First-principles data

r²SCAN gives Pt$_{5}$InGe (space group P4/mmm) a density of 16.88 g/cm³, an energy above competing phases of -13 meV/atom, a cohesive energy of 5.39 eV/atom and a states at Fermi level of 0.43 per eV per atom.
B3LYP predicts that Y$_{8}$TaV$_{7}$O$_{32}$ (space group I-4) has a density of 5.00 g/cm³ and an energy above competing phases of 56 meV/atom.
r²SCAN gives Zr10Al6N2Cl (space group C2/m) (no spin) a density of 5.46 g/cm³, a cohesive energy of 5.47 eV/atom and a states at Fermi level of 0.657 per eV per atom.
r²SCAN predicts that LuZr$_{26}$O$_{54}$ (space group Fm-3m) has a density of 6.34 g/cm³, an energy above competing phases of 65 meV/atom, a cohesive energy of 7.42 eV/atom and a states at Fermi level of 0.12 per eV per atom.